First-principles data

Sc4SiN3 (space group No. 194) by r2SCAN meta-GGA -> width of hyperbolic range 0.00 eV, mean interband ε2 from 800 to 2500 nm 24
Y3La (space group No. 194) by r2SCAN meta-GGA -> width of hyperbolic range 0.00 eV, mean interband ε2 from 800 to 2500 nm 34
Rh7Sr3P2 (space group No. 166) by r2SCAN meta-GGA -> width of hyperbolic range 0.00 eV, mean interband ε2 from 800 to 2500 nm 38
La4RhZn3 (space group P4/mmm) by r2SCAN meta-GGA -> width of hyperbolic range 0.00 eV, mean interband ε2 from 800 to 2500 nm 41